Calculations on an O atom (bonded to 4 Ga at 1.96 to 2.11 Å) in a-Ga₂O₃ (sample 7, generated by quenching, no defect introduced) with LAK on r2SCAN geometries (remark: such values missed their lab check; a learned potential made the glass) yield a nuclear quadrupole coupling constant C_Q of ¹⁷O of -1.17 MHz.
With r2SCAN+rVV10, we obtain for the reaction P-O + CH3OH → P-OCH3 + H-O of one molecule with one P-O bond in phosphorus-doped oxide (PSG) with 1 P per 8 Si (Si₃₂P₄O₇₄ cell) (product state, one 1.59 Å P–O bond chosen for a low-energy product, attacked P bonded to 4 O, leaving O bonded to 2 P at 132° to the reacting bond) (remark: the glass is a bond-switching model) a d(P–O) between the attacked and leaving atoms of 3.73 Å, a distance of the molecule's oxygen atom from the attacked phosphorus atom of 1.56 Å, an O–H distance (O from the molecule, H the transferred atom) of 3.50 Å and a distance d(O–H) between the leaving and transferred atoms of 1.03 Å.
With r²SCAN, we obtain for interstitial H in amorphous In-Sn-Zn oxide (In:Sn:Zn = 4:1:1) (remark: a learned potential made the glass; not checked against measurements; the RPA puts such levels lower in energy; some of its traps are shallow in r2SCAN, and may ionise in a larger cell) a site-to-site variation (standard deviation) of the +1/-1 defect level of 0.24 eV and a standard deviation of the (+1/-1) charge transition level over sites, after any downhill hop in each charge state of 0.26 eV.
With LAK on r2SCAN geometries, we obtain for an O atom (bonded to 2 Ga at 1.79 to 1.83 Å) in amorphous In-Ga oxide (In:Ga = 1:2) (defect-free, quenched sample 6) (remark: such values missed their lab check; a learned potential made the glass) a nuclear quadrupole coupling constant C_Q of ¹⁷O of 5.27 MHz.
Calculations on the reaction Al-O + H2O → Al-OH + H-O of one molecule with one Al-O bond in LaAlO₃ (amorphous) (attack on Al in one AlO4 unit, breaking a representative 1.75 Å bond to O with 2 Al and 2 La neighbors at 85°, 121° and 126° to that bond) with rev-vdW-DF2 on r2SCAN+rVV10 geometries (remark: not checked against measurements; a learned potential made the glass; other bonds change too; the search is unsure in glasses with a metal) yield an energy of the molecular precursor state relative to the gas-phase molecule plus the empty glass of 0.63 eV.
With harmonic transition-state theory on r2SCAN+rVV10//rev-vdW-DF2, we obtain for the reaction SiH2I2* → SiHI2* + H* on Si-terminated IrSi(011) (axes b < a < c) precovered with 2.5 CH2CHCH2 per nm² (simulation cell of 1.57 nm² in the surface plane) (remark: the same calculation in rev-vdW-DF2 missed its lab check on clean surfaces' barriers; the layer rearranges into a higher form than its reference, and a lower one may exist) a log10 of the backward rate constant in site⁻¹ s⁻¹ at 300 °C and unit coverages of -7.2.
Calculations on a free-standing (100) film of 6 cation layers cut from polar orthorhombic (Pca21) ZrO2 (polar axis c, 1×2 cell, bare, doped with 1 Mg for Zr and 1 O vacancy per 51 Å² cell, dopants in the second cation layer) with r2SCAN+rVV10 (remark: not checked against measurements) yield an average bond-vector distortion on doping, cation layer 1 counted from the dopant side of 0.61 Å, an average bond-vector distortion on doping, cation layer 2 counted from the dopant side of 0.60 Å, an average bond-vector distortion on doping, cation layer 3 counted from the dopant side of 0.18 Å, an average bond-vector distortion on doping, cation layer 4 counted from the dopant side of 0.07 Å, an average bond-vector distortion on doping, cation layer 5 counted from the dopant side of 0.05 Å and an average bond-vector distortion on doping, cation layer 6 counted from the dopant side of 0.03 Å.
With DD-PBE0 on HSE06 geometries, we obtain for fluorine replacing oxygen adjacent to nitrogen replacing oxygen (F(O)–N(O)) in tetragonal germanium dioxide (charge +1, spin 1/2, about C2v symmetry, nucleus: F with 3 Ge at 2.01 to 2.07 Å, part of the defect, 2.46 Å from the atom with the most spin) a ¹⁹F isotropic hfc constant of -32.9 MHz, an anisotropic ¹⁹F hyperfine constant b (A∥ = a + 2b) of 3.38 MHz and a spin density integrated over the atom's Voronoi cell of -0.002 electrons.
Calculations on the reaction NiCp(NO)* → Ni(Cp)* + NO* on Ni/Si-terminated NiSi(111) precovered with 2.6 N(CH3)2 per nm² (simulation cell of 1.16 nm² in the surface plane) with harmonic transition-state theory on optB88-vdW//rev-vdW-DF2 (remark: the same calculation in rev-vdW-DF2 missed its lab check on clean surfaces' barriers; the layer rearranges into a higher form than its reference, and a lower one may exist; an adsorbed state may be short-lived; may be too fast, as any rise to the separated fragments isn't counted) yield a log10 k_fwd (s⁻¹) at 200 °C of 5.6, a log10 k_fwd (s⁻¹) at 300 °C of 6.9 and a log10 k_fwd (s⁻¹) at 400 °C of 7.8.
With r2SCAN+rVV10, we obtain for the reaction NH3(g) → NH2* + H* (dissociative adsorption; NH2 goes to the In atom and H to the P atom) at two bonded surface atoms (bare In and bare P) on InP(110) (clean surface) (periodic cell with a 1.47 nm² cross section) a zero-point energy correction to the activation barrier from the adsorbed state of -0.14 eV, a zero-point energy of the transition state relative to that of the isolated reactants of -0.04 eV, a vibrational zero-point contribution to the adsorption energy ΔE_ads in the pre-reaction complex of 0.10 eV and a zero-point-energy change from the separated reactants to the product of -0.01 eV.
Calculations on cerium replacing hafnium (Ce(Hf)) in HZO (Cmmm, No. 65) with r2SCAN with HSE06 band edges (remark: not checked against measurements) yield a q_max (stable charge states) of 0.00 e and a minimum stable charge state of -1 e.
With r2SCAN ΔSCF on r2SCAN+rVV10 geometries, we obtain for a C atom (bonded to 3 H and N; one of 4 alike) of intact adsorbed Hf(NEtMe)4 on hydroxylated monoclinic ZrO2(-111), with 4.5 bridging OH per nm² (coverage 0.75 per nm²) (remark: its lab check passed, but had no case like this; at best metastable, as a reacted form is lower; a bond of the surface opens) a C 1s binding energy (referenced to the vacuum level of the adsorbate-free surface, calibrated to one measured line) of 289.58 eV.
With r²SCAN, we obtain for antimony replacing indium (Sb(In)) in bixbyite indium oxide (charge +2, on the In site with 6 O at 2.18 Å, atom: O with 1 Sb at 2.01 Å and 3 In at 2.22 to 2.33 Å, 2.0 Å from the defect) a net Bader charge on O in the ground state of -1.28 e and a change in O Bader charge relative to the perfect crystal of 0.01 e.
With HSE06, we obtain for a Ga dangling bond with three N back-bonds and added OH near the Si₃N₄ interface on the polar faces of GaN (0.6 Å inside GaN from interface 1, Si₃N₄/GaN on the (0001) Ga face) (remark: one site in one model; shallow levels aren't counted; a lower structure may be missing; its depth differs with its charge) a stable charge from the valence band maximum to the conduction band minimum of GaN of 0.00 e.
Calculations on a Pb monomer on Al(100) with transition-state theory on PBEsol with r2SCAN+rVV10's prefactor (remark: the same calculation in r2SCAN+rVV10 missed its lab check on barriers) yield a rate constant k_hop(25 °C) per path, easiest direction of 3800 s⁻¹, a rate constant k_hop(100 °C) per path, easiest direction of 200000 s⁻¹, a rate constant k_hop(250 °C) per path, easiest direction of 1.9e+07 s⁻¹ and a rate constant k_hop(400 °C) per path, easiest direction of 2.3e+08 s⁻¹.
With HSE06 on r2SCAN geometries, we obtain for an O atom (neighbours Zn at 2.02 Å (which has 4 O), Ga at 2.07 Å (5 O), Zn at 2.10 Å (4 O), In at 2.21 Å (5 O); 3.83 Å from the defect) at an O vacancy (charge +2; the missing O was bonded to 4 Zn; nearest metals Zn at 2.0 Å, Zn at 2.1 Å, Zn at 2.1 Å, Zn at 2.3 Å and Ga at 3.3 Å) in amorphous In-Ga-Zn oxide (In:Ga:Zn = 5:1:6) (remark: such values missed their lab check; a learned potential made the glass) a nuclear quadrupole coupling constant C_Q of ¹⁷O of -3.22 MHz and an electric-field-gradient (EFG) asymmetry η of 0.60.
With HSE06 at r2SCAN's lattice, we obtain for Fe on Ga's site next to Si on Ga's site in wurtzite GaN (P63mc) (charge 0, C1 symmetry) an average Si–N bond length over 4 bonds to the defect Si of 1.776 Å.
Calculations on a C atom (in C4H10AlO; bonded to 3 H and C; one of 2 alike) of the adsorbed product of the step O-H* + AlMe2(OiPr) → O-AlMe(OiPr)* + CH4 on hydroxylated wurtzite ZnO(10-10), with 3.0 terminal OH, 3.0 bridging OH and 3.0 H2O per nm² (coverage 0.75 per nm²) with HSE06 ΔSCF on r2SCAN+rVV10 geometries (remark: its lab check passed, but had no case like this; the product may have lower forms) yield a C 1s binding energy (referenced to the vacuum level of the adsorbate-free surface, calibrated to one measured line) of 289.41 eV.
Calculations on the reaction CHNH₂* → NH₂* + CH* on Al/Cu-terminated θ-CuAl₂(101) with harmonic transition-state theory on r2SCAN+rVV10//rev-vdW-DF2 (remark: the same calculation in rev-vdW-DF2 missed its lab check on barriers) yield a log10 k_fwd (s⁻¹) at 200 °C of 4.3, a log10 k_fwd (s⁻¹) at 300 °C of 6.0, a log10 k_fwd (s⁻¹) at 400 °C of 7.2 and a log10 of the backward rate constant in site⁻¹ s⁻¹ at 300 °C and unit coverages of -2.5.
With HSE06, we obtain for Pt on Al's site in α-Al2O3 (R-3c) (charge -2, spin 1/2, about C1 symmetry, nucleus: O with 3 Al at 1.79 to 1.88 Å and 1 Pt at 2.12 Å, 2.12 Å from the atom with the most spin) (remark: this charge is never the stable one) an isotropic ¹⁷O HFCC of -53.8 MHz, a ¹⁷O anisotropic hfi parameter (A∥ − a)/2 of -14.8 MHz, a ¹⁷O quadrupole coupling constant of 1.60 MHz, an EFG asymmetry (V_xx − V_yy)/V_zz of 0.06, a spin density integrated over the atom's Voronoi cell of 0.082 electrons and a s-projected spin magnetization within the atom's PAW sphere of 0.006 electrons.
Calculations on C on As's site next to a vacancy of As in zinc-blende GaAs (F-43m) (charge +1, spin 1/2, about Cs symmetry, nucleus: Ga with 4 As at 2.45 to 2.47 Å, 3.99 Å from the atom with the most spin) with DD-PBE0 on HSE06 geometries (remark: this charge is never the stable one) yield a spin density integrated over the atom's Voronoi cell of 0.015 electrons.
With rev-vdW-DF2, we obtain for Mo(C6H6)2 adsorbed on Ru(0001), with a quarter layer of O in hcp hollows (2×2) (coverage 0.99 per nm², intact) (remark: partly dissociated, with a bond stretched by over 18%; at best metastable, as a reacted form is lower in r2SCAN+rVV10; a bond of the surface opens) a minimum Mo-Ru distance between adsorbate Mo and surface Ru of 2.28 Å.
With HSE06, we obtain for C interstitial near the interface of SiO₂ on both c-plane faces of 4H-SiC (model no. 3) (d = 0.6 Å into a-SiO₂ from interface 2, 4H-SiC C face (000-1) against SiO₂, charge +2 bonded to 1 C + 1 O, charge -2 bonded to 1 C + 1 H + 1 O + 1 Si) (remark: one site in one model; a charge may be bound only by the small cell) a net spin magnetic moment in charge state -1 of 1 Bohr magnetons, a d(C–O), shortest bond of the C atom, q = -1 of 1.273 Å, a Q(C) from IAO analysis, charge state -1 of -0.14 e and a largest Hirshfeld atomic magnetic moment, on C, in charge state -1 of 0.25 Bohr magnetons.
Calculations on an additional F atom in a-Ta₅₀C₂₅N₂₅ (averaged over structural models, half occupation of the deepest site at equilibrium with ideal-gas F₂) with r²SCAN (remark: not checked against measurements; a site's energy may be too low, if the glass itself settled; a most stable site has a host atom moved to another place, and a lower one may have been missed; the glass itself settled at a site, which makes this unsure; a learned potential made the glass) yield a log10 gas pressure (bar, 25 °C) of -122.5, a log10 gas pressure (bar, 100 °C) of -96.1 and a log10 gas pressure (bar, 400 °C) of -49.6.